DFT results

PBEsol+DMFT run on In2TaNbO8 in P2, +1.5% biaxial strain in the (010) plane finished: maximum PM-phase persistent d-shell moment = 0.000 μB, maximum equal-time d-shell moment = 1.354 μB
TPSS run on tetragonal SrLaNi₂N₂ in P4̄m2 finished: magnetization M = 0.10 μ_B/atom